DFT results

## the reaction Ir(cyclo[CCHCHCHCH])(CH2CHCHCH2)* → Ir(CH2CHCHCH2)* + cyclo[CCHCHCHCH]* on Ir(100)
harmonic transition-state theory on optB88-vdW//rev-vdW-DF2 results
remark: the same calculation in rev-vdW-DF2 missed its lab check on barriers; an adsorbate's ring lies on the surface, and has nearly left its metal
log10 k_fwd (s⁻¹) at 200 °C: 5.4
log10 k_fwd (s⁻¹) at 300 °C: 6.7
log10 k_fwd (s⁻¹) at 400 °C: 7.6

## amorphous gallium zinc oxide with an atomic Ga:Zn ratio of 1:1, O atom (bonded to 2 Ga and 2 Zn; 3.14 Å from the defect) at interstitial H (charge -1; as H on metal; nearest metals Zn at 1.7 Å, Zn at 1.7 Å, Ga at 2.6 Å, Ga at 3.0 Å and Zn at 3.4 Å)
r2SCAN meta-GGA results
remark: such values missed their lab check; a learned potential made the glass; the structure isn't a minimum in HSE06; usually not the lowest form at this charge
¹⁷O QCC (C_Q): -3.58 MHz
asymmetry parameter of the nuclear quadrupole interaction: 0.75

## AlH(CH2CHCH2)* → AlH* + CH2CHCH2* on Al-terminated NiAl(100)
RPBE//rev-vdW-DF2 results
remark: no saddle, as the path falls straight to the products
energy barrier of the proposed pathway from the adsorbed reactant: 0.12 eV

## otherwise H-covered Si(110), band of the symmetric Ge-Cl stretch of Cl bonded to Ge (mixed with the Ge-Si stretch of Si bonded to Ge and three Si; motion of the slab's own bonds; one mode per cell) at the reacting site after the step GeCl4(g) → GeCl3* + Cl* (at two bonded surface atoms (bare Si and bare Si)), 1.3 nm² cell
GGA-PBEsol results
remark: not checked against measurements; the product may have lower forms; less sure, as it couples to atoms that were held; rough, from few k-points
integrated IR absorption intensity per cell, summed over both in-plane polarisations: 79 km/mol

## ordered Mg0.5Zn0.5O (space group No. 26), P-on-O substitution (PO), an ordered alloy, on the 2a site with 2 Mg + 2 Zn neighbours at a mean 1.98 Å
DD-RSH-CAM results
closest phosphorus–oxygen distance, charge state +1: 1.77 Å
magnitude of the P displacement from its lattice site for defect charge +1: 0.54 Å
closest phosphorus–zinc distance, charge state 0: 2.27 Å
magnitude of the P displacement from its lattice site for defect charge 0: 0.09 Å
closest phosphorus–zinc distance, charge state -1: 2.23 Å
magnitude of the P displacement from its lattice site for defect charge -1: 0.02 Å

## cubic diamond (C), defect pair of a substitutional Al atom and a C self-interstitial (Al(C)–C(i)), charge -2, spin 1/2, about Cs symmetry, nucleus: C with 4 C at 1.43 to 1.60 Å, 2.25 Å from the atom with the most spin, mean of 2 alike
r²SCAN on HSE06 geometries results
remark: in a test radical the isotropic part was over 25% off the all-electron value
isotropic ¹³C hyperfine coupling constant: 36.7 MHz
dipolar part of the ¹³C hyperfine interaction, (A∥ − A_iso)/2: 3.38 MHz

## bare AlN(10-10), surface Al atom (bonded to 3 N, and to I of the adsorbate; level with the adsorbate-free surface's top heavy atom) beside reacted SiH2I2 (split into H2ISi (on Al and N) and I (on Al)), coverage 1.08 per nm²
PBEsol ΔSCF on r²SCAN+rVV10 geometries results
remark: its lab check passed, but had no case like this; its calibration, in a metal, may not carry over; other products may be lower
Al 2p3/2 BE (vs. E_vac of the adsorbate-free surface, one-point calibration to experiment): 78.60 eV

## Cu(P(CH3)3)(acac) adsorbed on Al-terminated θ-CuAl2(001) precovered with 1.6 acac per nm², 1.83 nm² cell, acac: acetylacetonate
rev-vdW-DF2 results
remark: this method missed its lab check on clean surfaces; the surface itself rearranges; an adsorbed state may be short-lived; it may split as it lands
chemisorption or physisorption energy (negative if bound): -3.71 eV